With vdW-DF-cx, we obtain for Nb2Ni2GeSi (110) (space group Pmc21) (slab thickness = 9.8 Å) an electron work function of 3.42 eV. Calculations on MgSn2As2 (11-20) (space group R-3m) (slab thickness = 4.0 Å) with DFT (PBEsol) yield an electron work function of 4.48 eV. Calculations on the (10-11) surface of Cr2Mn (space group P-3m1) (9.9 Å film) with DFT (r2SCAN) yield an electron work function of 3.98 eV. With r2SCAN+rVV10, we obtain for Ni2AuAgSn4 (010) (space group C2/m) (slab thickness = 10.2 Å) an electron work function of 4.62 eV.